DFT results

* Sr3PdCu (P2_1/m, No. 11): DFT (r2SCAN) formation energy -0.2 eV/atom